Calculated properties

With LAK on r2SCAN geometries, we obtain for a Zn atom (bonded to 5 O; to 4 O without the defect; 3.75 Å from the defect) at an O vacancy holding two H (charge 0; as two H on metals; the missing O was bonded to 1 Ga and 2 Zn; nearest metals Ga at 1.9 Å, Zn at 1.9 Å, Zn at 2.1 Å, Zn at 3.1 Å and Ga at 3.3 Å) in amorphous multicomponent oxide with In, Ga and Zn cations in a mole ratio of 1:1:2 (remark: such values missed their lab check; a learned potential made the glass) a QCC C_Q for Zn-67 of 13.5 MHz.

With PBEsol on HSE06 geometries, we obtain for an O vacancy with added S (charge 0; 1.6 Å into the amorphous InGaZnO4 from the interface; nearest its centre are S at 0.0 Å, Ga at 2.3 Å and In at 2.5 Å) in a stack of amorphous InGaZnO<sub>4</sub> with an amorphous Al<sub>2</sub>O<sub>3</sub> overlayer (remark: atoms' shifts narrowly missed their lab check; one small model of the interface) a defect-induced initial-state O 1s core-level shift for one atom 3.4 Å from the defect center of 0.21 eV, a defect-induced initial-state Zn 2p core-level shift for one atom 3.5 Å from the defect center of 0.12 eV and a defect-induced initial-state Al 2p core-level shift for one atom 3.5 Å from the defect center of 0.14 eV.

Calculations on oxygen-vacancy–hydrogen complex near the interface of an amorphous SiO<sub>2</sub> film on amorphous InGaZnO<sub>4</sub> (3.1 Å from interface 2 on the amorphous InGaZnO<sub>4</sub> side) with HISS (remark: one site in one model; not checked against measurements) yield a detachment energy of hydrogen as a free atom, with the charge state staying at +1 of 3.26 eV and a binding energy with respect to atomic H (positive = exothermic binding) at E<sub>F</sub> = E<sub>C</sub> of amorphous InGaZnO<sub>4</sub> of 2.53 eV.

Calculations on MgZnO<sub>2</sub> in space group Pmc2₁ with 3.12% In substitution on the Zn sublattice, 6.6×10²⁰ cm⁻³ (ordered alloy, periodically repeated neutral dopants, lattice constants fixed at the undoped r2SCAN values, no SOC) with r2SCAN meta-GGA (remark: not checked against measurements) yield a number of delocalised electrons contributed per dopant of 1.

Calculations on Fe<sub>Si</sub> in hafnon (hafnium orthosilicate) with DD-RSH-CAM yield a nearest-neighbour Fe–O distance, charge state -2 of 1.88 Å, an off-center distance of the Fe dopant, charge state -2 of 0.00 Å, a nearest-neighbour Fe–O distance, charge state -3 of 1.87 Å, an off-center distance of the Fe dopant, charge state -3 of 0.05 Å, a nearest-neighbour Fe–O distance, charge state -4 of 1.91 Å and an off-center distance of the Fe dopant, charge state -4 of 0.26 Å.

With PBEsol (partly with r2SCAN force constants) + T-matrix and Boltzmann transport, we obtain for Bi<sub>Mg</sub> in periclase (magnesia) (defects of charge +3 at 1×10²⁰ cm⁻³, 300 K, single-mode relaxation time approximation, no scattering by free electrons or holes) (remark: the same calculation in r2SCAN missed its lab check on dopants that give free carriers; the defect's scattering is probably a little low) a phonon frequency f_50 at 50% of the accumulated κ<sub>ph</sub> of 6.6 THz and a MFP at the 50% point of the phonon thermal conductivity accumulation function of 17 nm.

With PW6B95-D3(BJ)//ωB97X-D3(BJ), we obtain for the protolytic elimination of HCl from W(CH<sub>3</sub>O)<sub>3</sub>Cl<sub>2</sub> + CH<sub>3</sub>OH to form W(CH<sub>3</sub>O)<sub>4</sub>Cl in the gas phase (remark: the same calculation in ωB97M-V missed its lab check on transition metals' reaction enthalpies; strong spin-orbit coupling is left out) an enthalpy change of the reaction at 298 K of 21.8 kJ/mol.

With PBE0-D3(BJ)/SMD//B3LYP-D4, we obtain for the aqueous cleavage of the Si-N bond of Si(OH)3-NHSiH3 (a cluster model of silicon nitride) by OH⁻ (6 further explicit waters, etchant at 1 mol/L, associative path) (remark: this method missed its lab check; in ωB97M-V/SMD it lies below a neighboring minimum, so is no barrier from that side) a ΔG‡ for Si-N bond cleavage via TS3 measured from the separated reactants at 25 °C of 19.0 kJ/mol.

Calculations on the cleavage of N<sub>2</sub>O* into NO* and N* on the (0001) face of ruthenium predosed with 1.9 chd per square nanometre (1.59 nm² cell, chd: 1,3-cyclohexadiene) with RPBE//rev-vdW-DF2 (remark: not checked against measurements) yield an energy of reaction with all species adsorbed separately of -1.88 eV.

Calculations on N<sub>O</sub>–N<sub>O</sub> in argutite (germanium oxide) (charge -1, C1 symmetry, local vibrational mode: the 2nd highest of 2, mainly a stretch of Ge-N) with r2SCAN meta-GGA (remark: may lie within the host's longitudinal optical band) yield an E<sub>kin</sub>(atom)/E<sub>kin</sub>(mode) for the defect N farther from its nearest Ge of 0.66, a fraction of the mode's kinetic energy on a nearby O atom of 0.18, a fraction of the mode's kinetic energy on the defect N atom that is closer to its nearest Ge of 0.03 and a polar angle of the atomic motion, measured from c, for the defect N with the larger minimum N–Ge separation of 88 deg.

Calculations on Si<sub>3</sub>Ge (space group P-4m2) in which Tl replaces 1.04% of the Si atoms (3.8×10²⁰ cm⁻³) (ordered alloy, periodic array of neutral dopants, site beside 2 Si and 2 Ge, at the undoped r2SCAN lattice, a competing form, moved to the site beside 4 Si, site symmetry -42m) with r2SCAN meta-GGA (remark: not checked against measurements) yield an energy relative to the preferred form with site symmetry mm2 of 0.16 eV, an average bond length around Tl of 2.532 Å and a Tl off-centering distance of 0.00 Å.

Calculations on W on Hf's site next to interstitial H in HfZrO4 in Pc (net spin 1 μB at charge -2 and 0 μB at charge -3, in a metastable form at charge -2) with r2SCAN meta-GGA (remark: this method missed its lab check) yield a (-2/-3) charge transition level above the VBM of 4.00 eV and a (-2/-3) charge transition level below the CBM of 0.46 eV.

With r2SCAN ΔSCF on r2SCAN+rVV10 geometries, we obtain for a surface Si atom (bonded to 3 Si, and to C of the adsorbate; 2.0 Å below the adsorbate-free surface's top heavy atom) beside reacted CF2 (turned into CClF2 (with Cl from the slab, on Si)) on Si(111) with a full monolayer of Cl, one bound to each top Si atom (surface coverage 0.87 nm⁻²) (remark: other products may be lower) a BE(Si 2p3/2) relative to E<sub>vac</sub> of the surface prior to adsorption (single-line experimental calibration) of 105.39 eV, a Si 2p3/2 binding energy shift relative to the substrate peak of 0.32 eV, a Si 2p3/2 XPS shift due to initial-state effects, measured from the substrate's own peak of 0.11 eV and a final-state contribution to the Si 2p3/2 core-level shift relative to the substrate peak of 0.21 eV.

With r2SCAN+rVV10, we obtain for the etch step (*N)SiF3 + COF2(g) → *N(COF) + SiF4(g) (COF2 breaking the last Si-N back bond; once the site has reacted with 2 HF; the site also has a dative bond) on β-Si<sub>3</sub>N<sub>4</sub>(0001) slab capped with 6.0 NH<sub>2</sub>/nm² and 6.0 NH/nm² (1.50 nm² surface cell) (remark: the reference surface relaxed to a lower form) a vibrational zero-point correction to ΔE<sub>ads</sub> of the unreacted molecule of 0.03 eV.

Calculations on an ordered monolayer of C6H6O (R-OH → RO* + ½ H2, R = phenyl) on clean Mo(110) (molecular coverage 3.58 nm⁻², 1 per periodic cell) with rev-vdW-DF2 (remark: this kind of calculation missed its lab check; a ring has leant over, and binds through its carbons) yield an adlayer thickness from the outermost atom of the uncoated surface to that of the adsorbates, disregarding hydrogen of 3.9 Å.

Calculations on Na on Al's site in α-Al2O3 in R-3c (net spin 3 μB at charge +1 and 2 μB at charge 0) with HSE06 hybrid DFT (remark: the spin is unsure) yield a total mass-weighted distortion ΔQ (+1/0) of 1.53 amu^½ Å and a maximum atomic displacement between charge states +1 and 0 of 0.14 Å.

Calculations on Si<sub>3</sub>H<sub>8</sub>* → SiH<sub>3</sub>SiH<sub>2</sub>* + SiH<sub>3</sub>* on Cl-precovered, Si-terminated Mo<sub>3</sub>Si(110) (8.9 Cl/nm²) (surface cell area 1.35 nm²) with harmonic transition-state theory on r2SCAN+rVV10//rev-vdW-DF2 (remark: the same calculation in rev-vdW-DF2 missed its lab check on clean surfaces' barriers; the layer rearranges into a higher form than its reference, and a lower one may exist; DFT didn't follow the whole path) yield a log10(k<sub>f</sub>/s⁻¹) at 200 °C of -15.9, a log10(k<sub>f</sub>/s⁻¹) at 300 °C of -11.5, a log10(k<sub>f</sub>/s⁻¹) at 400 °C of -8.3, a log10 of the reverse rate coefficient in s⁻¹ per surface site at 300 °C, for unit coverages of the reacting species of 4.4 and a log10 of the reactive sticking probability at 300 °C, assuming no blocking by the layer of -24.2.

Calculations on lutetium-doped tetragonal HfO<sub>2</sub> (space group P42/nmc) with Lu on 6.25% of its cation sites and compensating vacancies on 1.56% of its O sites (in-plane cell vectors of the polar phase's (001) plane scaled by -2% biaxial strain, own orientation of lowest energy, one special quasi-random Hf<sub>30</sub>Lu<sub>2</sub>O<sub>63</sub> cell) with DFT-LDA (remark: the same calculation in r2SCAN+rVV10 missed its lab check) yield a ΔE relative to the polar Pca2_1 film of 22.3 meV per formula unit.

Calculations on c-BN:Si (F-43m) with Si_B on 1.56% of B sites, 1.3×10²¹ cm⁻³ (regularly spaced neutral dopants, constrained to the pristine r2SCAN cell, no SO coupling) with HSE06 on r2SCAN geometries (remark: this method missed its lab check) yield a m*<sub>opt</sub> (undoped host, rigid bands, same electron concentration) of 0.407 m_0 and a bare plasma energy for the same number of electrons in the rigid bands of the undoped host of 2.12 eV.

Calculations on an O atom (bonded to 2 Si at 1.60 to 1.67 Å with an angle of 119°; 4.6 Å from the defect's centre; 1.8 Å into the amorphous SiO2 from the interface) at an O vacancy with 2 La in place of Hf and Zr beside it (charge 0; 0.8 Å into the orthorhombic Hf0.5Zr0.5O2 from the interface) in a stack of o-Hf<sub>0.5</sub>Zr<sub>0.5</sub>O<sub>2</sub>(100) on a-SiO<sub>2</sub> with r2SCAN ΔSCF on HSE06 geometries (remark: atoms' shifts narrowly missed their lab check; one small model of the interface; the alloy is an ordered stand-in; includes a wider rearrangement of the stack; atoms move off their sites) yield an O 1s chemical shift relative to the same atom in the absence of the defect of 2.36 eV.

With HSE06-D3(BJ)//r2SCAN+rVV10, we obtain for the reaction GaCl(g) → GaCl* (adsorption of a growth species) on clean InAs (110) (1.57 nm² surface cell) (remark: not checked against measurements) an adsorption energy E<sub>ads</sub> (negative if bound) of -1.47 eV.

With HSE06 hybrid DFT, we obtain for V_Si near the HfSiO<sub>4</sub>/Si(001) interface (site coordinated to 4 Si in the Si layer, 4.6 Å below its upper (001) interface with HfSiO<sub>4</sub> (interface 1)) (remark: one site in one model; a nearby site is lower; a lower state of another sort isn't counted; not converged with the cell's size; this method missed its lab check) a 0/-1 trap level above the valence band edge of amorphous HfSiO<sub>4</sub> of 3.60 eV, a trap depth below the conduction band of amorphous HfSiO<sub>4</sub>, 0/-1 transition of 2.30 eV, a -1/-2 CTL with respect to the VBM of Si of 1.06 eV, an energy from the -1/-2 defect level up to the conduction band minimum of silicon of 0.07 eV, a -1/-2 trap level above the valence band edge of amorphous HfSiO<sub>4</sub> of 3.86 eV and a trap depth below the conduction band of amorphous HfSiO<sub>4</sub>, -1/-2 transition of 2.04 eV.

Calculations on the reaction O-H* + O-Sn(NMe2)3* → (O)2Sn(NMe2)2* + HNMe2 (later ligand exchange; following O-H* + Sn(NMe2)4 → O-Sn(NMe2)3* + HNMe2; the grafted Sn is bonded to two O and one OH of the surface) on hydroxylated m-HfO<sub>2</sub>(001) with 7.6 bridging OH per nm² (1.06 nm² supercell) with transition-state theory on RPBE//r2SCAN+rVV10 (remark: r2SCAN+rVV10 missed its lab check on barriers) yield a log₁₀[k(100 °C)/s⁻¹] for the barrier-crossing step of 9.3, a log₁₀[k(200 °C)/s⁻¹] for the barrier-crossing step of 10.0, a log₁₀[k(300 °C)/s⁻¹] for the barrier-crossing step of 10.5 and a log₁₀[k(400 °C)/s⁻¹] for the barrier-crossing step of 10.8.

With r2SCAN meta-GGA, we obtain for Au<sub>i</sub> migration in TaB<sub>2</sub> (tantalum diboride) in No. 191 a Q<sub>B</sub>(Au, TS) from Bader charge analysis of -0.66 e, an Au magnetic moment at the saddle point of 0 μB, a saddle-point relaxation volume of 32.1 Å3, a nearest gold-boron distance at the transition state of 2.34 Å and a nearest gold-tantalum distance at the transition state of 2.52 Å.

Calculations on F<sub>C</sub>–Be<sub>Si</sub> in 4H-carborundum (4H polytype, charge 0, spin 1/2, on the hexagonal site of Si and the quasi-cubic site of C, about C1 symmetry, nucleus: Si with 3 C at 1.85 to 1.86 Å, with the most spin) with PBEsol on HSE06 geometries (remark: this charge is never the stable one) yield a Voronoi spin population of the atom of 0.362 electrons.

With HSE06 hybrid DFT, we obtain for F<sub>O</sub>–Ca<sub>Y</sub> in cubic yttrium(III) oxide in No. 206 (charge -1, spin 1/2, on the Y site with 6 O at a mean 2.28 Å, about C1 symmetry, nucleus: O with 4 Y at 2.21 to 2.28 Å, 2.25 Å from the atom with the most spin) (remark: the sign means little, as η is near 1) an e²qQ/h for ¹⁷O of 0.84 MHz and a η<sub>Q</sub> of 1.

With r2SCAN meta-GGA, we obtain for H<sub>i</sub> in NbSi<sub>2</sub> (niobium disilicide) in No. 180 (lowest-energy site, H coordinated by 2 Si and 2 Nb) a H LVM energy (lowest of 3 modes, fixed host) of 86 meV, a second-lowest of the three local vibrational mode energies of H (host atoms fixed) of 137 meV and a highest of the three localised-mode energies of hydrogen (frozen host) of 175 meV.

With PBEsol (partly with r2SCAN force constants) + T-matrix and Boltzmann transport, we obtain for Si<sub>In</sub> in ZnInGaO<sub>4</sub> (IGZO) in No. 160 (ordered host, 1×10²⁰ defects per cm³ in charge state +1, excluding free-carrier scattering) (remark: the same calculation in r2SCAN missed its lab check on dopants that give free carriers; the defect's scattering is probably a little low; the real, disordered material conducts heat much less well) a lattice thermal conductivity along the c axis at 300 K of 15.4 W/m-K.

Calculations on a single Ag adatom on monolayer h-BN under 3% of biaxial tension with r2SCAN+rVV10 (remark: this method missed its lab check on metal adatoms) yield an atomic adsorption energy with respect to the isolated atom (negative means binding) of -0.307 eV.

With LAK with a full core hole on r2SCAN geometries, we obtain for an O atom (neighbours Ga at 1.86 Å (which has 4 O), Zn at 2.00 Å (4 O), Zn at 2.01 Å (4 O), Zn at 2.15 Å (4 O)) in amorphous Ga-Zn oxide (Ga:Zn = 2:1) (defect-free, quenched sample 8, rearranged to a lower form, 1 eV broadening, energy scale calibrated to ZnO's measured peak) (remark: such values missed their lab check; a learned potential made the glass) an onset energy of the oxygen K-edge NEXAFS spectrum at the 0.25 Mb level of 532.72 eV, a centroid energy of the O K-edge absorption spectrum between 528 and 548 eV of 538.43 eV and a photon energy hν of the single maximum in the O K-edge photoabsorption cross-section of 537.1 eV.

Calculations on a near-interface V_As in a pseudomorphic In<sub>0.5</sub>Ga<sub>0.5</sub>As/InP(001) heterostructure (9.6 Å into the In0.5Ga0.5As from interface 2, at a site bonded to 2 Ga + 2 In, Fermi level at the VBM of In0.5Ga0.5As, against grey As) with HISS (remark: one site in one model; the defect moves or rebonds away from this site; not converged with the cell's size; not checked against measurements) yield a ΔH<sub>f</sub> (q = -3) of 6.80 eV.

With transition-state theory on HSE06-D3(BJ)//r2SCAN+rVV10 with a CCSD(T) cluster correction, we obtain for the reaction O-Sn(NMe2)3* + H2 → O-SnH(NMe2)2* + HNMe2 (co-reactant's ligand exchange; following O-H* + Sn(NMe2)4 → O-Sn(NMe2)3* + HNMe2; the grafted Sn is bonded to one O of the surface) on SiO<sub>2</sub>(101) (α-cristobalite, 4.9 single silanols/nm²) (1.63 nm² supercell) (remark: r2SCAN+rVV10 missed its lab check on barriers) a log10 reaction rate (s⁻¹ per free site, from the gas, 1 Torr, 100 °C) of -9.1, a log10 reaction rate (s⁻¹ per free site, from the gas, 1 Torr, 200 °C) of -6.4, a log10 reaction rate (s⁻¹ per free site, from the gas, 1 Torr, 300 °C) of -4.6 and a log10 reaction rate (s⁻¹ per free site, from the gas, 1 Torr, 400 °C) of -3.4.